formula, space group, system, theory, remark, result, observed
BaIrGeO6, P312, +2% biaxial (0001) strain at constant perpendicular cell length, HSE06, -, magnetic moment 0.33 μ_B/atom, -
Sr2SeI2, R-3m, -, PBEsol+D3(BJ), -, average volume per atom 35.3 Å^3/atom, -
CrAu5, Pm, -, PBEsol, -, average volume per atom 16.6 Å^3/atom, -
NbIr3Al2, P4/mmm, -, SG4, -, average volume per atom 14.1 Å^3/atom, -
CIn4Cl6O, R3m, 1 GPa, rVV10, -, average volume per atom 26.3 Å^3/atom, -
Nb2Mo2Cr6CoNi, P2/m, -, MACE-MPA-0 (machine-learned potential), without LO-TO splitting, maximum zone-center phonon frequency (no LO-TO splitting) 254 cm⁻¹, -
Y2Cr2C3, C2/m, under biaxial strain of +2% in the (001) plane, MS-B86bl, -, average volume per atom 13.8 Å^3/atom, -
InGaO3, P61, -, PBEsol, -, computed energy band gap 2.01 eV, "InGaO3 (β-Ga2O3 type, C2/m): band gap = 3.3 eV (approximate)"
Mn3SnGe2, P6/mmm, -, WC, -, magnetic moment 0.94 μ_B/atom, -
In2Au2Sn3, I4/mmm, +1.5% axial strain in the [010] direction, r2SCAN, -, computed energy band gap 0.00 eV, -
Ni3Au2Zn3, P-4m2, +1.5% axial strain in the [001] direction, LDA+SOC, -, density of states within about 0.2 eV of the Fermi energy 0.438 states/eV per atom, -
C10H10Br6IN2P, C2/m, -, HSE06+D3(BJ), -, computed energy band gap 1.54 eV, -